Simulation summary

Eu2NiN (Cmcm)
functional: r2SCAN meta-GGA
formation energy: -0.60 eV/atom

LaZnSbO (No. 166)
functional: HSE06 hybrid DFT
computed band gap: 0.88 eV

KNbTeO6 (Ima2)
functional: r2SCAN meta-GGA
formation energy: -2.04 eV/atom

Rh5Bi8 (No. 2)
functional: RPBE
adsorption energy of C by RPBE: 3.53 eV